Calculated properties

With HSE, we obtain for a (110) thin film of Pd2 Sc1 Y1 (≈7-Å-thick layer) a work function of 3.4 eV.
Calculations on a F substitutional on O (4-fold site) in M-GdTaO4 (6.25% F substitution) with GGA-PBEsol yield a net spin moment of the cell of 27 μB and a largest spin moment on one atom of 6.780 μB.
With PET-OMat-S (machine-learned potential), we obtain for a (001) slab of Al3 Fe1 in P42/mnm, no. 136 (9.4 Å thick) a surface energy of 2.1 J/m².
With r²SCAN, we obtain for a (010) slab of Ag2 Pd3 Sn1 in Cmmm, no. 65 (18.4 Å thick) a calculated band gap of 0.0 eV.
Calculations on a Co substitutional on Ni in Cu2 Mo1 Ni1 in P4mm, no. 99 (1/8 substitution) with GGA-PBEsol yield a substitution energy of 0.4 eV.
Calculations on Sb substituting for P (next to 4 In) in InGaPAs in P-4m2 (1 in 8) with GW (G0W0@r2SCAN) yield a calculated widest gap near the Fermi level of 1.113 eV and a calculated gap between filled and empty levels of 1.113 eV.
Calculations on Ca3 Cu2 O5 in Immm, no. 71 with SevenNet-0 (machine-learned potential) yield a formation energy of -2.0 eV per atom.
Calculations on a (001) thin film of Ca1 O2 (thickness of about 14 Å, with substitution of the outermost Ca by Ba) with r²SCAN yield an ionization potential of 1.2 eV.
Calculations on Au8 Cu6 Ga1 In1 in Cmmm, no. 65 with r²SCAN yield a density of 14.46 g/cm³, a mean distance to the nearest neighbour of 2.698 Å, a lattice constant a of 6.979 Å, a lattice constant b of 12.23 Å and a lattice constant c of 5.767 Å.
With GGA-PBEsol, we obtain for a Mo substitutional on vanadium (site 1 of 2) in Hf1 N4 Ti5 V2 in Pm, no. 6 (25% Mo substitution) a density of states within about 0.4 eV of the Fermi level of 0.558 states/eV per atom.
With PBEsol+DMFT, we obtain for Heusler MnCo2Ge a largest lasting moment of a d shell in the paramagnet of 3.405 μB and a largest instantaneous moment of a d shell of 3.584 μB.
Calculations on a Re substitutional on Sn in Ruddlesden-Popper Ba2SnO4 in I4/mmm, no. 139 (1/5 substitution) with HSE (remark: doubtful: differences from other cells or methods may come from unequal k-meshes, smearings or other settings) yield a largest spin moment on one atom of 1.732 μB.
With r2SCAN+SOC, we obtain for a Zn substitutional on In (8-fold site) in In4 La3 Y1 in P4/mmm, no. 123 (1/16 substitution) a density of states within about 0.4 eV of the Fermi level of 0.623 states/eV per atom.
With rVV10, we obtain for Bi2 In2 S1 Te5 in Pm, no. 6 a density of 6.693 g/cm³, a mean distance to the nearest neighbour of 2.934 Å, a lattice constant a of 7.469 Å, a lattice constant b of 4.366 Å, a lattice constant c of 10.39 Å and a β of the conventional cell of 105.2 °.
With r²SCAN, we obtain for WO3 in Pbcn a formation energy of -2.3 eV per atom. In the lab, WO3 (α) shows a formation enthalpy of -842.9 kJ/mol, or -2.184 eV/atom (298 K).
With GGA-PBEsol, we obtain for a (311) slab of cubic Pt3Al (4.7 Å thick) a density of states within about 0.2 eV of the Fermi level of 0.679 states/eV per atom.